Calculated properties

formula	space group	case	functional	density of states within about 0.2 eV of the Fermi level [states/eV per atom]
Pd$_2$NiPtGe$_4$	Pm, monoclinic	under biaxial strain of -2.4% in the (001) plane	DFT-PBE	0.343